r2SCAN run on cubic strontium titanium trioxide, Mo-on-Sr substitution (remark: the spin is unsure) finished: on-site magnetic moment of Mo in the +1 charge state, integrated over the PAW sphere = 2.46 Bohr magnetons